Computed values

Within r²SCAN+rVV10, K2LiLuCl6 (space group Fm-3m) is found to have a formation energy of -2.42 eV per atom.
Within r²SCAN+rVV10, CsAc2CuSe4 (space group Cmcm) is found to have a formation energy of -1.82 eV per atom.
BaNiF6 (space group R-3) was studied in r²SCAN+rVV10, where its formation energy equals -2.83 eV per atom.
TiCrRuGe (space group F-43m) was studied in PBE, where its formation energy equals -0.36 eV per atom.
BaMgZnN2 (space group P-3m1) was studied in r2SCAN, where its formation energy equals -0.55 eV per atom.
Within r²SCAN+rVV10, double perovskite NaBa2OsO6 is found to have a formation energy of -2.27 eV per atom.
NaMnWBr6 (space group P312) was studied in r²SCAN+U, where its formation energy equals -1.10 eV per atom.
Within r2SCAN, KNaCdTe2 (space group I-4m2) is found to have a formation energy of -0.95 eV per atom.
LiYSe2 (space group R-3m) was studied in HSE06, where its formation energy equals -1.91 eV per atom.
Within PBE, Zr5Te4 (space group I4/m) is found to have a formation energy of -0.86 eV per atom.
SiH3F (space group Cmc21) was studied in rev-vdW-DF2, where its formation energy equals -0.76 eV per atom.
LaMn3Ni2 (space group P6/mmm) was studied in r2SCAN, where its formation energy equals -0.16 eV per atom.